Simulation summary

1. pristine molybdenum (110) substrate, surface Mo atom (bonded to 10 Mo, and to Cl and Mo of the adsorbate; 0.1 Å above the adsorbate-free surface's top heavy atom; one of 2 alike) beside the adsorbed product of the step MoCl3* → MoCl2* + Cl* (earlier: MoCl5 dissociates at its bond to Cl, then the fragment gives Cl to the face), coverage 0.89 per nm²: r2SCAN+rVV10 (remark: the product may have lower forms) smallest bond length d(Mo–Mo) 2.62 angstrom, d_max(Mo–Mo) 3.25 angstrom, substrate–adsorbate bond distance d(Mo–Cl) 2.57 angstrom, Mo–Mo(adsorbate) bond length 3.07 angstrom